DFT results

| formula | method | remark | result | measured |
|---|---|---|---|---|
| Cmcm CaAg(010) on P2/c MgWO4(010) | r²SCAN+rVV10 with HSE06 band edges | this method failed a lab check: a barrier's change between two metals on one substrate | electron barrier 0.33 eV; hole barrier 4.48 eV | - |
| monolayer h-BN in contact with TaC (100) | r²SCAN+rVV10 | - | unrelaxed work of separation 0.435 J/m²; spacing 3.378 Å; work function of the contact 3.556 eV; change of vacuum level on adding the sheet -0.506 eV | - |
| junction between ZnSe0.9375S0.0625 and AlAs (substrate: GaAs(110)) | HSE06 + spin-orbit coupling | - | hole barrier from the first layer into the second -0.539 eV; computed first layer's gap 2.326 eV; computed second layer's gap 1.969 eV | - |
| Bi (0001) deposited on Sn-terminated Ti2SnC (0001) | r²SCAN+rVV10 | - | work of separation 0.67 J/m²; contact angle 0 degrees; spacing 2.91 Å | - |
| ZrSi2 (001) (Cmcm) deposited on C (0001) (P63/mmc) | r²SCAN+rVV10 | - | work of separation 0.37 J/m²; shortest distance across 3.45 Å; contact potential 0.14 eV | - |
| P63/m Si3N4(10-10) on I222 Ag2BaSnSe4(100) | r²SCAN+rVV10 with HSE06 band edges | - | valence offset (film less substrate) -1.19 eV; conduction offset (film less substrate) 3.73 eV | - |
| MoS2 (0001) (R3m)/NaCl (100) (Fm-3m) interface | r²SCAN+rVV10 with HSE06 band edges | - | valence offset (film less substrate) 1.78 eV; conduction offset (film less substrate) -3.49 eV | - |
| Si (110)–YPt2 interface | r²SCAN with HSE06 band edges | this method failed its lab check | electron barrier 0.55 eV; hole barrier 0.57 eV | - |
| Al(001) on ZnO(10−10) (wurtzite structure) | r²SCAN+rVV10 with HSE06 band edges | - | electron barrier -0.38 eV | Al on ZnO: Schottky barrier for electrons = 0 eV (single crystal, nonpolar face, vacuum-cleaved) |
| CaHI (001) (P4/nmm) deposited on C (100) (Fd-3m) | r²SCAN+rVV10 | - | shortest distance across 3.30 Å | - |
| Ge (110)–RhGa interface | r²SCAN with HSE06 band edges | this method failed its lab check | electron barrier 0.41 eV; hole barrier 0.25 eV | - |
| crystalline Zr3Lu/a-Al2O3 stack, with 2 interfacial O atoms per nm² | r²SCAN | a learned potential made the glass; this method failed its lab check | effective work function 3.396 eV | - |